MoWC2 (space group Pmm2) (1 + 1 superlattice) was studied in r²SCAN, where its density of electronic states g(E) within roughly 0.4 eV on either side of the Fermi level equals 0.174 states/eV per atom, its direction-averaged Drude plasma frequency equals 3.632 eV and its orientation-averaged ρλ product equals 21.24 10⁻¹⁶ Ω m².
Within AM05, ordered Ba0.875Sr0.125 (space group Fm-3m, cubic) is found to have a density of electronic states g(E) within roughly 0.4 eV on either side of the Fermi level of 1.279 states/eV per atom and a ΔH_mix from the Fm-3m end members Sr and Ba of 2.336 meV atom⁻¹.